formula, space group, system, method, remark, isotropic ⁹¹Zr hyperfine coupling a [MHz]
monoclinic ZrO2, P21/c, "Ti on Zr's site next to a vacancy of O, charge +1, spin 1/2, on the O site with 3 Zr at a mean 2.09 Å, about C1 symmetry, nucleus: Zr with 7 O at 2.07 to 2.31 Å, 3.34 Å from the atom with the most spin", DFT-HSE06, hardly checked against measurements for such a metal; the isotropic part is numerically unsure by about 3 MHz; the isotropic part lacks core polarization, -5.85
HfZrO4, Pc, "Y on Hf's site, polar orthorhombic phase, Hf and Zr in alternate (001) planes, charge 0, spin 1/2, about C1 symmetry, nucleus: Zr with 7 O at 2.03 to 2.29 Å, 2.29 Å from the atom with the most spin", DD-PBE0 on HSE06 geometries, "a lower, rearranged state exists; the defect's images may have set the spin's place; the isotropic part is numerically unsure by about 3 MHz; the isotropic part lacks core polarization", 4.32